{"compound": "3C-SiC", "space_group": "F-43m, #216", "system": "cobalt at the silicon position (Co_Si), 3C polytype, charge 0, spin 1/2, about Cs symmetry, nucleus: Si with 4 C at 1.86 to 1.89 Å, 3.13 Å from the atom with the most spin", "method": "HSE06", "remark": "the isotropic part lacks core polarization", "isotropic part of the ²⁹Si hyperfine tensor [MHz]": -22.9, "axial component b of the ²⁹Si hyperfine tensor (A∥ = a + 2b) [MHz]": -1.70}